{"compound": "Sc4Rh2AuCu", "space_group": "R-3m", "system": "(10-10) surface, 6.6 Å film", "method": "DFT (PBEsol)", "DOS near EF (about ±0.2 eV) [states/eV per atom]": 0.746}
{"compound": "HfFe2F8", "space_group": "I-42m", "method": "DFT (PBEsol)", "bulk modulus B0 [GPa]": 120}
{"compound": "La6Ge2Te3S", "space_group": "P-1", "system": "neutral native La interstitial, 36 atoms per supercell", "method": "hybrid DFT (HSE06)", "DOS near EF (about ±0.4 eV) [states/eV per atom]": 0.361}
{"compound": "(11-20) Au6SrGe surface", "space_group": "R-3m", "system": "film thickness 17.1 Å", "method": "hybrid DFT (HSE06)", "work function Φ [eV]": 4.70}
{"compound": "(10-10) Au6Sr2Ba surface", "space_group": "P6/mmm", "system": "film thickness 7.1 Å", "method": "DFT (r2SCAN)", "theoretical energy gap [eV]": 0.00}
{"compound": "ordered Hg0.25Zn0.75Se", "space_group": "P3m1", "method": "DFT (PBEsol)", "atomic volume [Å3/atom]": 23.9}
{"compound": "ordered Ta1.5Nb1.5In", "space_group": "I4mm", "method": "HISS", "theoretical energy gap [eV]": 0.00}
{"compound": "La3Co2Ga3", "space_group": "C2/m", "system": "(010) surface, 4.4 Å film", "method": "hybrid DFT (HSE06)", "theoretical energy gap [eV]": 0.00}
{"compound": "K2Po", "space_group": "Fm-3m", "method": "DFT (PBEsol)", "remark": "doubtful", "orientationally averaged effective hole mass (harmonic average) [m0]": 2.069}
{"compound": "Ta2WRu", "space_group": "Fm-3m", "method": "N12", "remark": "doubtful", "DOS near EF (about ±0.4 eV) [states/eV per atom]": 0.469}
{"compound": "rock-salt InTe", "system": "As at the In position, doped with 12.5% arsenic", "method": "DFT (r2SCAN)", "remark": "doubtful: this method may have relaxed the cell to another structure than the given one", "DOS near EF (about ±0.4 eV) [states/eV per atom]": 0.418}
{"compound": "WNb2TaS8", "space_group": "Pmm2", "system": "P at the S position (next to 1 Nb and 2 Ta), 1 in every 16 substituted", "method": "hybrid DFT (HSE06)", "DOS near EF (about ±0.4 eV) [states/eV per atom]": 0.369}